When rhombohedral Cu1 O3 Ta1 (#167) (ion: O, by: vacancy, directions: 3) is calculated with r2SCAN+U (on a learned potential's structures, which DFT didn't relax again where its forces were small, with any size correction from that potential's own relaxations), the oxygen vacancy migration energy for three-dimensional diffusion is 0.80 eV.

We ran r2SCAN (on a learned potential's structures, which DFT didn't relax again where its forces were small, with any size correction from that potential's own relaxations) on scheelite-type YVO4 (#88) (ion: O, by: vacancy, directions: 3) and found that its oxygen vacancy migration energy for three-dimensional diffusion is 1.15 eV.

When orthorhombic Co1 La1 O3 (#62) (ion: O, by: vacancy, directions: 3) is calculated with r2SCAN+U (on a learned potential's structures, which DFT didn't relax again where its forces were small, with any size correction from that potential's own relaxations) (remark: here with no correction for the supercell's size), the oxygen vacancy migration energy for three-dimensional diffusion is 0.28 eV.